DFT results

| Compound | Symmetry | System | Method | Result |
|---|---|---|---|---|
| LaInTe2 | Amm2 | - | r2SCAN+rVV10 and r2SCAN | ν of the strongest IR band 92 1/cm; infrared intensity IIR of the strongest IR-active phonon 356 km/mol; total infrared absorption intensity 1208 km/mol; largest ωLO among the polar modes 168 1/cm |
| Rb2Zn3S4 | Ibam | - | r2SCAN | E_f -1.2 eV/atom |
| InAl2Sb3 | Cc | - | r2SCAN | RI for light linearly polarised in the direction θ = 39° (from z), φ = 180° (from x) 3.349; nb 3.363; RI for light linearly polarised in the direction θ = 51° (from z), φ = 0° (from x) 3.373 |
| cesium nonachlorodibismuthate (Cs3Bi2Cl9) | P-3m1 | - | r2SCAN and r2SCAN+rVV10 | ε∞ 3.31; ionic permittivity 5.25; real part of the refractive index 1.82; refractive index anisotropy (Δn) 0.001; electronic zero-frequency reflectivity R(0) 0.085; high-frequency polarizability α∞ 48.0 Å³ per formula unit |
| Ag2In2TeSe3 | C2 | at 300 K | r2SCAN+rVV10 | κL,a 0.70 W/m-K; κph ∥ b 0.61 W/m-K; lattice part of the thermal conductivity along c 0.73 W/m-K |
| GaAlS3 | Cc | - | r2SCAN | dimensionless Fröhlich coupling strength for electrons 1.03; electron-polaron binding energy Eb 39 meV; polaron mass for electrons 0.46 m_e; Fröhlich coupling constant α for holes 2.22; hole polaron stabilization energy 89 meV; polaronic hole mass 2.9 m_e |
| Cd2SnSiP4 | I-4 | - | r2SCAN | position of the strongest Raman peak 304 1/cm; percentage contribution of the strongest mode to the total integrated Raman intensity 37; scattering efficiency per unit path length and solid angle of the strongest Raman peak 2700 ×10⁻⁹ per cm per sr; total Raman scattering efficiency S 7300 ×10⁻⁹ per cm per sr; average high-frequency dielectric constant ε∞ 10.09 |
| 2H-barium manganese trioxide | P6_3/mmc | - | r2SCAN+U and HSE06 | ν of the strongest IR band 384 1/cm; infrared intensity IIR of the strongest IR-active phonon 2208 km/mol; total infrared absorption intensity 3746 km/mol; largest ωLO among the polar modes 690 1/cm |